Simulation summary

ZnSnO<sub>3</sub> (zinc metastannate) (space group C2/m, no. 12), +0.75% shear strain between [100] and [010] by LDA (remark: doubtful) → reciprocal of the direction-averaged inverse hole effective mass 2.789 m0
WMoO<sub>6</sub> (space group Pm, no. 6), +3.6% biaxial strain in the (001) plane, other dimensions held by optB88-vdW (remark: doubtful) → reciprocal of the direction-averaged inverse hole effective mass 2.023 m0
Ca<sub>2</sub>SrP<sub>2</sub>O<sub>8</sub> (space group R-3m, no. 166), +3.6% uniaxial strain along [0001], other dimensions held by PBEsol (remark: doubtful) → reciprocal of the direction-averaged inverse hole effective mass 1.996 m0
cubic lanthanum aluminum oxide, +1.5% biaxial strain in the (111) plane by PBE → reciprocal of the direction-averaged inverse hole effective mass 0.933 m0, elastic strain energy 6.449 meV atom⁻¹, average in-plane stress (tensile positive) 6.209 GPa